Calculated properties

r2SCAN+rVV10 gives a C atom (bonded to 3 H and C; one of 5 alike) of gaseous pentaethoxoniobium (Nb(OEt)5) (gas phase, single molecule) a bond length C-H of 1.09 Å and a bond length C-C of 1.52 Å.

DFT (r2SCAN) predicts that an O atom (neighbours Zn at 1.94 Å (which has 4 O), In at 2.13 Å (5 O), In at 2.27 Å (4 O), In at 2.38 Å (5 O); 3.78 Å from the defect) at an O vacancy (charge 0; the missing O was bonded to 2 In and 1 Ga; nearest metals In at 2.0 Å, In at 2.4 Å, Ga at 2.6 Å, Zn at 3.1 Å and In at 3.8 Å) in amorphous phase of In-Ga-Zn-O with 1:1:2 cation stoichiometry (remark: such values missed their lab check; a learned potential made the glass) has a quadrupole coupling C_Q of ¹⁷O of 2.08 MHz and a field-gradient asymmetry η of 0.52.

HSE06 on r2SCAN geometries predicts that a Zn atom (bonded to 4 O; 3.32 Å from the defect) at an O vacancy (charge +2; the missing O was bonded to 1 In and 4 Zn; nearest metals Zn at 2.0 Å, Zn at 2.0 Å, In at 2.3 Å, Zn at 2.8 Å and Zn at 2.9 Å) in amorphous ternary oxide containing indium and zinc in a mole ratio of 1 to 3 (remark: such values missed their lab check; a learned potential made the glass) has a quadrupole coupling C_Q of ⁶⁷Zn of -15.5 MHz.

scalar-relativistic PBE0 predicts that an isolated pair of neutral Ar and Xe atoms (lowest electronic state found, classical scattering by the repulsive part of the potential, by centre-of-mass energy) (remark: the same calculation in r2SCAN missed its lab check on noble gases' repulsion below 80 eV) has a momentum-transfer cross section (at 100 eV) of 5.24 Å², a momentum-transfer cross section (at 300 eV) of 2.99 Å², a momentum-transfer cross section (at 1000 eV) of 1.45 Å² and a momentum-transfer cross section (at 3000 eV) of 0.698 Å².

transition-state theory on r2SCAN+rVV10 gives the reaction MoCl5 → MoCl4* + Cl* on bare Cu(111) (0.88 nm² cell, gas at 10 Pa) (remark: this method missed its lab check on sticking probabilities) a Arrhenius activation energy of the reaction from the adsorbed state (250 °C) of 0.26 eV, a log10 of the prefactor of the reaction from the adsorbed state in s⁻¹ (250 °C) of 12.7, a log10 of the rate constant of the reaction from the adsorbed state in s⁻¹ (250 °C) of 10.1, a log10 of the reverse rate constant in s⁻¹ (250 °C) of 7.1 and a log10 of the forward rate per site in s⁻¹, ignoring the reverse reaction (250 °C) of 4.1.

RPBE gives BN (F-43m, no. 216) (under (111)[11-2] shear, all other stress components relaxed) (remark: not checked against measurements; the crystal gives way abruptly) an engineering shear strain at the peak stress of 34.1 %.

transition-state theory on HSE06-D3(BJ)//r2SCAN+rVV10 gives the reaction ZrCl4 → ZrCl3* + Cl* on OH-terminated amorphous HfO₂ (6.7 OH nm⁻²) (1.19 nm² periodic slab, gas held at 10 Pa) (remark: r2SCAN+rVV10 missed its lab check on sticking probabilities; includes a surface proton's move; one patch of a glass that a learned potential made; the product can fall back, so it assumes a further step that takes 1 s) a log10 of the net rate per site in s⁻¹, ignoring competing reactions (150 °C) of -3.8, a log10 of the net rate per site in s⁻¹, ignoring competing reactions (250 °C) of -2.9, a log10 of the net rate per site in s⁻¹, ignoring competing reactions (350 °C) of -2.3 and a log10 of the net rate per site in s⁻¹, ignoring competing reactions (450 °C) of -1.9.

scalar-relativistic r2SCAN predicts that the molybdenum–tellurium neutral-atom pair in isolation (different orbitals for different spins, lowest state found) has an expectation value of S² (2.4 Å apart) of 6.34.

r2SCAN+rVV10//rev-vdW-DF2 predicts that the splitting of surface-bound SiCl into adsorbed chlorine and silicon atoms on Ru(0001) (remark: not checked against measurements) has a reaction energy (each species adsorbed separately) of -0.42 eV.

r2SCAN+rVV10 gives the etch step *Zr + *OH + HCl(g) → *Zr-Cl + H2O(g) (HCl turning OH into H2O; once the site has reacted with 1 HCl) on clean (-111)-oriented slab of monoclinic ZrO₂ (surface area of 1.33 nm² per cell) a zero-point correction to the activation barrier (from the adsorbed state) of -0.01 eV, a zero-point correction to the transition-state energy (relative to the separated reactants) of 0.05 eV and a zero-point correction to the adsorption energy before reaction of 0.06 eV.

transition-state theory on rev-vdW-DF2//r2SCAN+rVV10 gives the reaction MoO2Cl2 → MoOCl2* + O* at a full inhibitor layer of pivalic acid (bound by tBuCOOH → C5H9O* + O* + ½ H2; 2.6 per nm²) on bare Mo(110) (1.54 nm² cell, gas at 10 Pa) (remark: not checked against measurements; from a constrained structure, not a true saddle; the inhibitors move aside, over an unknown barrier; the rate leaves out the wait in a deeper state, so may be far too fast; the top may be a constrained point on the way into the layer; with estimated vibrations) a log10 of the net rate per site in s⁻¹, ignoring competing reactions (250 °C) of -2.3, a log10 of the net rate per site in s⁻¹, ignoring competing reactions (400 °C) of -1.9 and a log10 of the net rate per site in s⁻¹, ignoring competing reactions (550 °C) of -2.0.

r2SCAN+rVV10 gives Ni(CO)4 adsorbed on α-cristobalite SiO2(101) with 4.9 single silanols per nm² (coverage 0.61 per nm², intact) a net Bader charge on the adsorbate of 0.00 e and a vacuum level shift on adsorption of -0.09 eV.

HSE06 on r2SCAN+rVV10 geometries predicts that HfO₂:Yb (Pca2₁, 6.25% cation-site substitution, 1.56% of O sites vacant for charge balance) (zero stress, one Hf₃₀Yb₂O₆₃ SQS supercell, coherent switching path through the t-phase) (remark: not checked against measurements; the tetragonal structure is distorted) has a switching barrier of 60.3 meV per formula unit.

DFT (r2SCAN) predicts that the Σ9 (552)/(-1-12)[1-10] asymmetric tilt grain boundary in bcc Fe (remark: not checked against measurements) has a work of cleaving the perfect crystal on the boundary's planes of 5.22 J/m².

BEEF-vdW on rescaled rev-vdW-DF2 geometries predicts that Ge in place of one Al atom 5.7 Å below the Al-terminated NiAl(100) surface (remark: the same calculation in rev-vdW-DF2 missed its lab check on pure metals; the clean slab may be magnetic) has a substitution energy (Ge taken from solid Ge, Al returned to solid Al) of 1.16 eV.

CCSD(T)//ωB97X-D3(BJ) predicts that the gas-phase dissociative ionization e⁻ + SiH3(nBu) → SiH2(nBu) + H⁺ + 2 e⁻ (remark: not checked against measurements) has a thermochemical threshold energy at 0 K of 17.55 eV.

DFT (LDA) gives Sb-doped wurtzite GaN with Sb on 4.17% of cation sites (zero stress, one Ga₄₆Sb₂N₄₈ special quasirandom structure (SQS), single-domain) (remark: the same calculation in r2SCAN+rVV10 missed its lab check) a piezoelectric constant d31 of -1.1 pm/V and a piezoelectric constant d15 of -3.0 pm/V.

PW6B95-D3(BJ)//ωB97X-D3(BJ) predicts that the gas-phase reaction Hf(CH3O)3Cp + Si(NH2)4 → Hf(NHSi(NH2)3)(CH3O)2Cp + CH3OH (second reactant: a molecular model of an amino group; surface modeled: silicon nitride) (remark: not checked against measurements; the saddle lies below the separated products; another of the model's groups binds in the highest saddle, which may lie too low) has an activation enthalpy at 298 K (from separated reactants, singlet path) of -5.7 kJ/mol.

transition-state theory on CCSD(T)//PBE0-D3(BJ) predicts that the gas-phase reaction As(OMe)3 → AsH(OMe)2 + HCHO (remark: not checked against measurements) has a log10 of the high-pressure rate constant in s⁻¹ (200 °C) of -12.7, a log10 of the high-pressure rate constant in s⁻¹ (300 °C) of -8.2 and a log10 of the high-pressure rate constant in s⁻¹ (400 °C) of -5.0.

r2SCAN molecular dynamics predicts that the recoil ejection of Si from the surface of bare Si(100), with buckled dimers (p(2×2)) (kick 50° from the outward normal at a random open azimuth to the Si atom, which has 3 Si-Si bonds to the surface and is outermost, 1.18 nm² cell at 0 K) (remark: this method missed its lab check on differences between elements' cohesive energies; from the kinematics of one elastic head-on hit from behind, so not a sputtering threshold) has a minimum He ion energy to give the threshold recoil of 32.2 eV, a minimum Ne ion energy to give the threshold recoil of 14.5 eV, a minimum Ar ion energy to give the threshold recoil of 14.5 eV, a minimum Kr ion energy to give the threshold recoil of 18.7 eV, a minimum Xe ion energy to give the threshold recoil of 24.2 eV and a minimum electron energy to give the threshold recoil of 156 keV.

r2SCAN on HSE06 geometries predicts that Cr on In's site in bixbyite In2O3 (Ia-3) (charge +1, spin 1, on the In site with 6 O at a mean 2.19 Å, about C2 symmetry, nucleus: In with 6 O at 2.16 to 2.30 Å, 3.35 Å from the atom with the most spin, mean of 2 alike) has a quadrupole coupling eQVzz/h of ¹¹⁵In of 186 MHz and a net spin on the atom (in its Voronoi cell) of 0.005 electrons.

HSE06 (relaxed in HSE06) gives N on O's site in amorphous In-Ga-Zn oxide (In:Ga:Zn = 5:1:6) (at an O site originally bonded to In at 2.03 Å, Zn at 2.05 Å, In at 2.09 Å, Zn at 2.44 Å) (remark: a learned potential made the glass; not checked against measurements, and a related check on crystals missed; one site in one model) an effective correlation energy U of -0.36 eV.

transition-state theory on r2SCAN+rVV10 predicts that the reaction O-H* + HfCp2Cl2 → O-Hf(C5H5)Cl2* + CpH (HfCp2Cl2 = dichlorobis(cyclopentadienyl)hafnium) on amorphous Ta2O5 with 4.7 OH per nm² (1.27 nm² cell, gas at 10 Pa) (remark: this method missed its lab check on sticking probabilities; one patch of a glass that a learned potential made; the slab has a lower form; with estimated vibrations) has a log10 of the net rate per site in s⁻¹, ignoring competing reactions (150 °C) of -0.5, a log10 of the net rate per site in s⁻¹, ignoring competing reactions (250 °C) of 0.8, a log10 of the net rate per site in s⁻¹, ignoring competing reactions (350 °C) of 0.3 and a log10 of the net rate per site in s⁻¹, ignoring competing reactions (450 °C) of -0.1.

scalar-relativistic PBE0 gives the carbon–thallium neutral-atom pair in isolation (lowest-energy state found, zero impact parameter, as a function of c.m. collision energy) (remark: not checked against measurements; lacks spin-orbit coupling, which matters here) a distance of closest approach (at 1 eV) of 1.640 Å, a distance of closest approach (at 3 eV) of 1.542 Å, a distance of closest approach (at 10 eV) of 1.357 Å, a distance of closest approach (at 30 eV) of 1.141 Å and a distance of closest approach (at 100 eV) of 0.886 Å.

DFT (r2SCAN) predicts that Pd₈₀Si₂₀ (amorphous) (without spin polarization) (remark: not checked against measurements; a learned potential made the glass) has a density of 10.20 g/cm³ and a density of states at the Fermi level of 0.42 states/(eV atom).

r2SCAN+rVV10 predicts that tetragonal Hf₀.₅Zr₀.₅O₂:Ge (P42/nmc, Ge at 6.25% of cations) (in-plane cell vectors of the polar phase's (111) plane scaled by -3% biaxial strain, own orientation of lowest energy, one special quasi-random Hf₁₅Zr₁₅Ge₂O₆₄ cell) (remark: the tetragonal cell is distorted, and is tetragonal only on average) has a volume per cation site of 33.25 Å³ and a mean in-plane stress (positive if tensile) of -3.0 GPa.

scalar-relativistic LDA predicts that the boron–carbon neutral-atom pair in isolation (lowest electronic state found, relative to the separated-atom limit) (remark: not checked against measurements) has an interaction energy (0.6 Å apart) of 57.01 eV, an interaction energy (0.7 Å apart) of 34.39 eV, an interaction energy (0.8 Å apart) of 18.53 eV, an interaction energy (0.9 Å apart) of 8.115 eV, an interaction energy (1 Å apart) of 1.938 eV and an interaction energy (1.1 Å apart) of -1.757 eV.

RPBE//rev-vdW-DF2 predicts that the reaction Al(CH3)2(Cp)* → Al(CH3)(Cp)* + CH3* on Al-terminated γ-TiAl(110) (remark: the saddle has no imaginary mode on a rigid slab; the reactant is unbound in this method, so this means little; the top lies below the separated reactants or products) has an activation barrier from the adsorbed reactant of -0.01 eV.

hybrid DFT (HSE06) predicts that a Si atom (bonded to 3 O at 1.61 to 1.64 Å and 1 Si at 2.40 Å; bonded to the added O; 0.3 Å into the Si from the interface) at interstitial O (charge 0; 0.9 Å into the Si from the interface) in a stack of (001)Si/Si₄O₅N₂ structure (remark: one small model of the interface) has an intrinsic-atomic-orbital (IAO) charge of Si (ground state) of 1.48 e.

r2SCAN on HSE06 geometries predicts that an arsenic atom occupying a silicon lattice site (As_Si) in β-Si₃N₄ (P6₃/m, no. 176) (charge -2, spin 1/2, about C1 symmetry, nucleus: As with 2 N at 1.88 to 1.91 Å, part of the defect and with the most spin) (remark: this charge is never the stable one) has a net spin on the atom (in its Voronoi cell) of 0.553 electrons.

harmonic transition-state theory on rev-vdW-DF2 gives CH₃CHCH* dissociation to CH₃CCH* + H* on the HfN(100) surface exposing both Hf and N (remark: this method missed its lab check on barriers; the program warned about an electronic state) a log10 of the forward rate constant in s⁻¹ (200 °C) of 3.0, a log10 of the forward rate constant in s⁻¹ (300 °C) of 4.6, a log10 of the forward rate constant in s⁻¹ (400 °C) of 5.8 and a log10 of the backward rate constant in s⁻¹ (300 °C, per site at unit coverages) of 6.6.

HISS gives missing O atom near the interface of amorphous Al₂O₃ with amorphous InGaZn₄O₇ (distance to interface 1 = 5.2 Å, in a-Al₂O₃, Al coordination number 3) (remark: one site in one model; shallow levels aren't counted; a nearby site is lower; a lower state of another sort isn't counted; includes a wider rearrangement of the stack; a lower structure may be missing) a stable charge across the gap of amorphous InGaZn4O7 of 2 e.